Relaxed structures from a DFT study of the gas-phase protolysis Zn(C2H5)2 + H2O2 → Zn(C2H5)(OOH) + C2H6

They can include metastable forms and fragments. Learned potentials proposed many of the starting structures.

A free molecule (2 C, 6 H, 2 O and 1 Zn atoms, singlet), relaxed in ωB97X-D3(BJ):
11
pbc="F F F"
Zn 0.298 0.627 0.947
C 0.559 0.325 -0.946
H 0.79 1.297 -1.416
H 1.468 -0.288 -1.067
C -0.629 -0.34 -1.658
H -1.546 0.269 -1.586
H -0.425 -0.491 -2.732
H -0.864 -1.328 -1.231
O 0.067 0.934 2.729
O -0.18 -0.452 3.121
H 0.461 -0.553 3.839
